First-principles data

r²SCAN run on CuZnScTe3 [C2/m], element: Cu finished: lowest phonon frequency ω_min across Γ (acoustic modes excluded) and the cell-doubling q-points from r2SCAN = 19 cm⁻¹